Crystal  Case  Theory  Remark  Closest C(ads)–Mo(surf) contact [Å]  Closest I(ads)–Mo(surf) contact [Å]  Maximum C-H bond length within the adsorbate [Å]  C–C bond length in the adsorbate [Å]  Intra-adsorbate C–I bond length [Å]
CH₃CHI adsorbed on a (110) molybdenum surface already carrying 2.3 acetylacetonate groups per square nanometer  1.75 nm² cell, acac: acetylacetonate  rev-vdW-DF2  an adsorbed state may be short-lived  2.23  2.79  1.11  1.51  2.30